Calculated properties

Q: What does PET-OMat-S (machine-learned potential) give for Pt3Cu5 [I-4m2, #119]?
A: The bulk elastic modulus is 179 GPa.

Q: What does r2SCAN+SOC give for ThBi [P63/mmc, #194]?
A: The bulk elastic modulus is 68 GPa.

Q: What does DFT (PBEsol) give for Sc4CoAu2Ga [R-3m, #166]?
A: The bulk elastic modulus is 112 GPa.

Q: What does DFT (PBEsol) give for Mn4Fe2GaSn [Pmmm]?
A: The bulk elastic modulus is 163 GPa.